Computed values

With HSE06, we obtain for Cu on In's site in bixbyite In2O3 (Ia-3) (charge 0, spin 1, on the In site with 6 O at a mean 2.18 Å, about S6 symmetry, nucleus: In with 6 O at 2.14 to 2.23 Å, 6.36 Å from the atom with the most spin, mean of 6 alike) (remark: the isotropic part lacks core polarization) an isotropic ¹¹⁵In hyperfine coupling a of -1.28 MHz and an axial ¹¹⁵In hyperfine coupling b (A∥ = a + 2b) of 0.06 MHz. With HSE06, we obtain for Ag on Ga's site in InGaZnO4 (P2/m) (Ga and Zn ordered in rows, charge +1, spin 1/2, about Cs symmetry, nucleus: In with 6 O at 2.13 to 2.23 Å, 4.86 Å from the atom with the most spin, mean of 2 alike) (remark: the isotropic part lacks core polarization) an isotropic ¹¹⁵In hyperfine coupling a of -3.62 MHz and an axial ¹¹⁵In hyperfine coupling b (A∥ = a + 2b) of 0.29 MHz.